{"formula": "CuGa₃As₂Te₂", "sg": "No. 115", "case": "ε_biax = +1% in the (110) plane, all other strains zero", "xc": "r2SCAN meta-GGA", "remark": "without LO-TO splitting", "highest zone-center phonon frequency [cm⁻¹]": 253}
{"formula": "ordered BaSi₀.₂₅Ge₀.₇₅O₃", "sg": "No. 1", "xc": "rigid-ion Morse (force field)", "volume [Å³ per atom]": 17}
{"formula": "HfVN₂", "sg": "No. 174", "xc": "HSE06 hybrid DFT", "density of states within about 0.4 eV of the Fermi level [states/eV per atom]": 0.490}
{"formula": "ordered CsMg₀.₅Zn₀.₅AgSe₂", "sg": "No. 21", "xc": "r2SCAN meta-GGA", "hole mass (harmonic mean over directions) [m_e]": 0.736, "highest zone-centre vibration of the computed cell [cm⁻¹]": 305.4, "energy of mixing from CsMgAgSe2 and CsZnAgSe2 in the Cmme structure [meV/atom]": -1.947}
{"formula": "Mn₂C", "sg": "No. 140", "xc": "r²SCAN+SOC", "density of states within about 0.2 eV of the Fermi level [states/eV per atom]": 0.573, "largest spin moment on one atom [μB]": 2.709, "largest orbital moment on one atom, in size [μB]": 0.003}
{"formula": "Cu2TeBr6", "sg": "R-3", "xc": "DFT-LDA", "mean electron effective mass [electron masses]": 0.56}
{"formula": "TiTa₂SiC₄", "sg": "No. 156", "xc": "BEEF-vdW", "formation energy [eV per atom]": -0.1}
{"formula": "Sc₄P₃N", "sg": "No. 221", "xc": "RPA@r²SCAN", "remark": "doubtful: the cell and its end members may not have kept one structure", "energy of mixing from ScN and ScP in the Fm-3m structure [meV/atom]": 285.4}